We ran r²SCAN on tungsten manganese phosphide (WMnP2) [No. 194] and found that its 5d-projected local density of states at the Fermi level per eV per tungsten atom is 0.47, its 3d-projected local density of states at the Fermi level per eV per manganese atom is 0.87 and its 3p-projected local density of states at the Fermi level per eV per phosphorus atom is 0.10.

When TlCuF3 [I4/mcm] is calculated with r²SCAN, the E_f is -1.91 eV/atom.

When CaFSbSe2 [No. 129] is calculated with r2SCAN+rVV10, the density of states at the Fermi energy is 0.010 per eV per atom.

When the 121Sb Mössbauer parameters of As3La6SbTe2 [No. 12] is calculated with r2SCAN+rVV10, the Sb Mössbauer shift δ (w.r.t. InSb) is 1.09 mm/s, the Sb quadrupole interaction eQV_zz is -0.69 mm/s, the principal EFG component Vzz at the Sb site is 1.57 ×10²¹ V/m² and the ηQ(Sb) is 0.05.